DFT results

ZnCd3O2S2 [C2] / r2SCAN / formation enthalpy: -1.04 eV/atom
beryllium oxide [P42/mnm], (110) in-plane biaxial strain of +4.5% / optPBE-vdW / strain energy: 39.31 meV atom⁻¹ / average of the two in-plane principal stresses (tension taken as positive): 18.23 GPa